First-principles data

Ti₃Ni₂Au₃ intermetallic (space group P6̄2m) / PBEsol / lowest Γ-point phonon frequency excluding acoustic modes (imaginary reported as negative): 73.80 cm-1
palladium indium oxide PdInO₂ (space group P6₃/mmc) / optPBE-vdW / lowest Γ-point phonon frequency excluding acoustic modes (imaginary reported as negative): 40.01 cm-1
KClF₂ (space group P6₃/mmc) / LDA / lowest Γ-point phonon frequency excluding acoustic modes (imaginary reported as negative): -31.50 cm-1
CdHg2Zn2Te5 (space group R3m) / PET-OMat-S (machine-learned potential) / lowest Γ-point phonon frequency excluding acoustic modes (imaginary reported as negative): 18.35 cm-1 / κ_l,avg (300 K): 1.359 W m-1 K-1 / κ_ph(300 K) perpendicular to the c axis: 1.576 W m-1 K-1 / c-axis phonon thermal conductivity κ_ph at T = 300 K: 0.925 W m-1 K-1 / mean phonon thermal conductivity κ_ph at 300 K, excluding phonon-isotope scattering: 1.368 W m-1 K-1
strontium magnesium thallium chloride SrMgTl₂Cl₆ (space group R3̄) / GAM / lowest Γ-point phonon frequency excluding acoustic modes (imaginary reported as negative): 20.90 cm-1 / direction-averaged optical dielectric constant: 3.128 / directionally averaged long-wavelength refractive index: 1.768 / extraordinary minus ordinary refractive index: -0.027
CdCu2Zn4 (space group I4/mmm) / PET-OMAD-S (machine-learned potential) / lowest Γ-point phonon frequency excluding acoustic modes (imaginary reported as negative): 62.01 cm-1
gallium scandium indium nitride GaSc₃InN₅ (space group Imm2) / PET-OMAD-S (machine-learned potential) / lowest Γ-point phonon frequency excluding acoustic modes (imaginary reported as negative): 53.28 cm-1
TiZn₂Sn intermetallic (space group P4/mmm) / LDA / lowest Γ-point phonon frequency excluding acoustic modes (imaginary reported as negative): 121.0 cm-1
InGeS₃ (space group P3̄1m) / LDA / lowest Γ-point phonon frequency excluding acoustic modes (imaginary reported as negative): 42.65 cm-1
cobalt aluminum silicide Co₄Al₃Si (space group P4/mmm) / MACE-MPA-0 (machine-learned potential) / lowest Γ-point phonon frequency excluding acoustic modes (imaginary reported as negative): 121.2 cm-1
Ag₃AuTeSe (space group R3), -1.6% (0001) biaxial strain / r2SCAN / lowest Γ-point phonon frequency excluding acoustic modes (imaginary reported as negative): 47.03 cm-1
ZrCuSn intermetallic (space group P6₃mc), +1.5% (0001) biaxial strain / LDA / lowest Γ-point phonon frequency excluding acoustic modes (imaginary reported as negative): 95.62 cm-1
sodium scandium lead oxide NaScPb₂O₆ (space group R3), (101̄0) biaxial strain, ε_∥ = +1%, ε_⊥ = 0 / r2SCAN / lowest Γ-point phonon frequency excluding acoustic modes (imaginary reported as negative): 121.1 cm-1 / direction-averaged optical dielectric constant: 5.754 / directionally averaged long-wavelength refractive index: 2.399
gallium aluminum nitride Ga₂AlN₃ (space group I4̄m2) / PBEsol / lowest Γ-point phonon frequency excluding acoustic modes (imaginary reported as negative): 171.9 cm-1
ZnSc₄P₄S (space group R3m) / MACE-MPA-0 (machine-learned potential) / lowest Γ-point phonon frequency excluding acoustic modes (imaginary reported as negative): 19.54 cm-1
silver aluminum oxide AgAlO₂ (space group P6₃/mmc), +2% axial strain in the [0001] direction / PBEsol+D3(BJ) / lowest Γ-point phonon frequency excluding acoustic modes (imaginary reported as negative): 56.73 cm-1 / direction-averaged optical dielectric constant: 6.147 / directionally averaged long-wavelength refractive index: 2.479 / extraordinary minus ordinary refractive index: -0.127